Simulation summary

* Al$_6$Si$_5$ in R$\bar{3}$c, uniaxially strained by +1% along [0001]: LDA m$_e$* 0.23 m_0